AgInSn (Cm, no. 8)
functional: PET-OMat-S (machine-learned potential)
formation energy: -0.01 eV per atom

Li2GeMoO6 (R-3)
functional: optB88-vdW
formation energy: -2.13 eV per atom

Nb4Se3 (R-3m, no. 166)
functional: GGA-PBEsol
formation energy: -0.29 eV per atom

ordered Ta0.6Nb0.4N (Amm2, no. 38)
functional: DFT-LDA
formation energy: -1.54 eV per atom

AgLi3 (I4/mmm, no. 139)
functional: GGA-PBEsol
formation energy: -0.13 eV per atom

ZrSnS4 (Imma)
functional: GGA-PBEsol
formation energy: -1.09 eV per atom

FeMn3Zn4 (P4/mmm)
functional: PET-OMat-S (machine-learned potential)
formation energy: 0.01 eV per atom

CrN2Ta (Imm2, no. 44)
functional: r²SCAN
formation energy: -0.88 eV per atom

Ge5Si (I-4m2)
functional: TPSS
remark: doubtful: it includes the strain energy of another functional's geometry
formation energy: 0.02 eV per atom

W4S3Se5 (Cm), Cm order with 55% unlike pairs
functional: PBE+D3(BJ)
formation energy: -0.70 eV per atom

NaSb2 (Fd-3m, no. 227)
functional: PET-OMAD-S (machine-learned potential)
formation energy: -0.16 eV per atom

ordered Hf0.2Ti0.8N (Immm, no. 71)
functional: GGA-PBE
formation energy: -1.92 eV per atom

Si8TaW3 (C2/m, no. 12)
functional: PET-MAD-S 1.6 (machine-learned potential)
formation energy: -0.33 eV per atom

Co2Mn (I4/mcm, no. 140)
functional: GGA-PBEsol
formation energy: 0.29 eV per atom

ordered Sc0.5In0.5N (R-3m, no. 166)
functional: PET-OMAD-S+D3(BJ) (machine-learned potential)
formation energy: -1.06 eV per atom

Ga2InO6Sc (R3, no. 146), ordered R3 structure with 50% unlike-atom pairs
functional: GGA-PBEsol
formation energy: -2.26 eV per atom